{"formula": "monoclinic Pb5SrS6", "sg": "C2/m", "xc": "r2SCAN+rVV10 shifted to the HSE06 gap", "calculated blueshift of the absorption onset from the bandgap [eV]": 0.21, "optical absorption edge at 10 μm⁻¹ (direct transitions only) [eV]": 2.33, "589 nm absorption coefficient due to k-conserving transitions [per μm]": 5.3, "photovoltaic efficiency limit of a 0.5 μm film from direct optical transitions [%]": 25.5}
{"formula": "rhombohedral Sn2InAgBr6", "sg": "R3", "xc": "r2SCAN+rVV10 shifted to the HSE06 gap", "calculated blueshift of the absorption onset from the bandgap [eV]": 0.13, "optical absorption edge at 10 μm⁻¹ (direct transitions only) [eV]": 2.88, "589 nm absorption coefficient due to k-conserving transitions [per μm]": 0.00, "photovoltaic efficiency limit of a 0.5 μm film from direct optical transitions [%]": 12.3}
{"formula": "Ag2CuRhCl6", "sg": "P1", "xc": "r2SCAN+rVV10 shifted to the HSE06 gap", "calculated blueshift of the absorption onset from the bandgap [eV]": 0.23, "optical absorption edge at 10 μm⁻¹ (direct transitions only) [eV]": 2.57, "589 nm absorption coefficient due to k-conserving transitions [per μm]": 0.00, "photovoltaic efficiency limit of a 0.5 μm film from direct optical transitions [%]": 11.9}
{"formula": "tetragonal PrFrSe4", "sg": "P4/nbm", "xc": "r2SCAN+rVV10 shifted to the HSE06 gap", "remark": "4f levels left out", "calculated blueshift of the absorption onset from the bandgap [eV]": 0.91, "optical absorption edge at 10 μm⁻¹ (direct transitions only) [eV]": 2.75, "589 nm absorption coefficient due to k-conserving transitions [per μm]": 0.00, "photovoltaic efficiency limit of a 0.5 μm film from direct optical transitions [%]": 8.8}
{"formula": "CsGeSbTe3", "sg": "P21/m", "xc": "r2SCAN+rVV10 shifted to the HSE06 gap", "calculated blueshift of the absorption onset from the bandgap [eV]": 0.33, "optical absorption edge at 10 μm⁻¹ (direct transitions only) [eV]": 1.59, "589 nm absorption coefficient due to k-conserving transitions [per μm]": 30, "photovoltaic efficiency limit of a 0.5 μm film from direct optical transitions [%]": 22.5}
{"formula": "Sr6Cr2RuO12", "sg": "P-1", "xc": "r2SCAN+U shifted to the HSE06 gap", "calculated blueshift of the absorption onset from the bandgap [eV]": 0.11, "optical absorption edge at 10 μm⁻¹ (direct transitions only) [eV]": 0.82, "589 nm absorption coefficient due to k-conserving transitions [per μm]": 11, "photovoltaic efficiency limit of a 0.5 μm film from direct optical transitions [%]": 14.4}
{"formula": "K3La3USe8", "sg": "R-3m", "xc": "r2SCAN+rVV10 shifted to the HSE06 gap", "calculated blueshift of the absorption onset from the bandgap [eV]": 0.05, "optical absorption edge at 10 μm⁻¹ (direct transitions only) [eV]": 4.01, "589 nm absorption coefficient due to k-conserving transitions [per μm]": 0.00, "photovoltaic efficiency limit of a 0.5 μm film from direct optical transitions [%]": 3.4}
{"formula": "rhombohedral MgPb4Se5", "sg": "R-3m", "xc": "r2SCAN shifted to the HSE06 gap + spin-orbit coupling", "calculated blueshift of the absorption onset from the bandgap [eV]": 0.43, "optical absorption edge at 10 μm⁻¹ (direct transitions only) [eV]": 1.45, "589 nm absorption coefficient due to k-conserving transitions [per μm]": 36, "photovoltaic efficiency limit of a 0.5 μm film from direct optical transitions [%]": 2.2}
{"formula": "tetragonal PdTl2F5", "sg": "P4/mmm", "xc": "r2SCAN shifted to the HSE06 gap", "calculated blueshift of the absorption onset from the bandgap [eV]": 0.30, "optical absorption edge at 10 μm⁻¹ (direct transitions only) [eV]": 3.01, "589 nm absorption coefficient due to k-conserving transitions [per μm]": 0.00, "photovoltaic efficiency limit of a 0.5 μm film from direct optical transitions [%]": 4.0}
{"formula": "monoclinic C14H8N6O2", "sg": "P21/c", "xc": "r2SCAN+rVV10 shifted to the HSE06 gap", "calculated blueshift of the absorption onset from the bandgap [eV]": 0.11, "optical absorption edge at 10 μm⁻¹ (direct transitions only) [eV]": 2.62, "589 nm absorption coefficient due to k-conserving transitions [per μm]": 0.00, "photovoltaic efficiency limit of a 0.5 μm film from direct optical transitions [%]": 10.0}
{"formula": "monoclinic InTeI", "sg": "P21/c", "xc": "r2SCAN+rVV10 shifted to the HSE06 gap", "calculated blueshift of the absorption onset from the bandgap [eV]": 0.14, "optical absorption edge at 10 μm⁻¹ (direct transitions only) [eV]": 2.87, "589 nm absorption coefficient due to k-conserving transitions [per μm]": 0.00, "photovoltaic efficiency limit of a 0.5 μm film from direct optical transitions [%]": 11.4}
{"formula": "LuTeAt", "sg": "Pmmn", "xc": "r2SCAN+rVV10 shifted to the HSE06 gap", "calculated blueshift of the absorption onset from the bandgap [eV]": 0.89, "optical absorption edge at 10 μm⁻¹ (direct transitions only) [eV]": 3.09, "589 nm absorption coefficient due to k-conserving transitions [per μm]": 0.0056, "photovoltaic efficiency limit of a 0.5 μm film from direct optical transitions [%]": 5.1}
{"formula": "rhombohedral In2Zn3Se6", "sg": "R3", "xc": "r2SCAN+rVV10 shifted to the HSE06 gap", "calculated blueshift of the absorption onset from the bandgap [eV]": 0.09, "optical absorption edge at 10 μm⁻¹ (direct transitions only) [eV]": 3.30, "589 nm absorption coefficient due to k-conserving transitions [per μm]": 2.7, "photovoltaic efficiency limit of a 0.5 μm film from direct optical transitions [%]": 22.4}
{"formula": "rhombohedral FeY2LiO6", "sg": "R-3", "xc": "r2SCAN+U shifted to the HSE06 gap", "calculated blueshift of the absorption onset from the bandgap [eV]": 0.12, "optical absorption edge at 10 μm⁻¹ (direct transitions only) [eV]": 2.95, "589 nm absorption coefficient due to k-conserving transitions [per μm]": 0.00, "photovoltaic efficiency limit of a 0.5 μm film from direct optical transitions [%]": 8.4}
{"formula": "Ba3Al2Bi4", "sg": "C2/c", "xc": "r2SCAN+rVV10 shifted to the HSE06 gap", "calculated blueshift of the absorption onset from the bandgap [eV]": 0.43, "optical absorption edge at 10 μm⁻¹ (direct transitions only) [eV]": 1.61, "589 nm absorption coefficient due to k-conserving transitions [per μm]": 30, "photovoltaic efficiency limit of a 0.5 μm film from direct optical transitions [%]": 21.0}
{"formula": "tetragonal SnHgNa2Se4", "sg": "I-4", "xc": "r2SCAN+rVV10 shifted to the HSE06 gap", "calculated blueshift of the absorption onset from the bandgap [eV]": 0.09, "optical absorption edge at 10 μm⁻¹ (direct transitions only) [eV]": 2.85, "589 nm absorption coefficient due to k-conserving transitions [per μm]": 1.4, "photovoltaic efficiency limit of a 0.5 μm film from direct optical transitions [%]": 20.9}
{"formula": "rhombohedral WSb3P6O24", "sg": "R3", "xc": "r2SCAN+U shifted to the HSE06 gap", "calculated blueshift of the absorption onset from the bandgap [eV]": 0.49, "optical absorption edge at 10 μm⁻¹ (direct transitions only) [eV]": 1.71, "589 nm absorption coefficient due to k-conserving transitions [per μm]": 0.13, "photovoltaic efficiency limit of a 0.5 μm film from direct optical transitions [%]": 10.6}
{"formula": "Cs3RbAg2P2", "sg": "Pm", "xc": "r2SCAN+rVV10 shifted to the HSE06 gap", "calculated blueshift of the absorption onset from the bandgap [eV]": 0.25, "optical absorption edge at 10 μm⁻¹ (direct transitions only) [eV]": 2.33, "589 nm absorption coefficient due to k-conserving transitions [per μm]": 1.9, "photovoltaic efficiency limit of a 0.5 μm film from direct optical transitions [%]": 23.1}
{"formula": "triclinic C36H26Cl2N2O8", "sg": "P-1", "xc": "r2SCAN+rVV10 shifted to the HSE06 gap", "calculated blueshift of the absorption onset from the bandgap [eV]": 0.14, "optical absorption edge at 10 μm⁻¹ (direct transitions only) [eV]": 2.96, "589 nm absorption coefficient due to k-conserving transitions [per μm]": 0.00, "photovoltaic efficiency limit of a 0.5 μm film from direct optical transitions [%]": 5.7}
{"formula": "tetragonal Pu3InK4O12", "sg": "I4/mmm", "xc": "r2SCAN shifted to the HSE06 gap", "calculated blueshift of the absorption onset from the bandgap [eV]": 0.06, "optical absorption edge at 10 μm⁻¹ (direct transitions only) [eV]": 2.46, "589 nm absorption coefficient due to k-conserving transitions [per μm]": 6.3, "photovoltaic efficiency limit of a 0.5 μm film from direct optical transitions [%]": 21.0}
{"formula": "monoclinic Ca2SrBa3Te6", "sg": "C2/m", "xc": "r2SCAN+rVV10 shifted to the HSE06 gap", "calculated blueshift of the absorption onset from the bandgap [eV]": 0.66, "optical absorption edge at 10 μm⁻¹ (direct transitions only) [eV]": 3.02, "589 nm absorption coefficient due to k-conserving transitions [per μm]": 0.00, "photovoltaic efficiency limit of a 0.5 μm film from direct optical transitions [%]": 4.7}
{"formula": "monoclinic ZnBa2B2S6", "sg": "C2/m", "xc": "r2SCAN shifted to the HSE06 gap", "calculated blueshift of the absorption onset from the bandgap [eV]": 0.55, "optical absorption edge at 10 μm⁻¹ (direct transitions only) [eV]": 3.63, "589 nm absorption coefficient due to k-conserving transitions [per μm]": 0.0057, "photovoltaic efficiency limit of a 0.5 μm film from direct optical transitions [%]": 8.3}
{"formula": "hexagonal YHTe", "sg": "P-6m2", "xc": "r2SCAN shifted to the HSE06 gap", "calculated blueshift of the absorption onset from the bandgap [eV]": 0.02, "optical absorption edge at 10 μm⁻¹ (direct transitions only) [eV]": 2.91, "589 nm absorption coefficient due to k-conserving transitions [per μm]": 0.00, "photovoltaic efficiency limit of a 0.5 μm film from direct optical transitions [%]": 16.9}
{"formula": "orthorhombic NpNaO4", "sg": "Cmmm", "xc": "r2SCAN shifted to the HSE06 gap + spin-orbit coupling", "calculated blueshift of the absorption onset from the bandgap [eV]": 0.07, "optical absorption edge at 10 μm⁻¹ (direct transitions only) [eV]": 2.97, "589 nm absorption coefficient due to k-conserving transitions [per μm]": 0.00, "photovoltaic efficiency limit of a 0.5 μm film from direct optical transitions [%]": 11.9}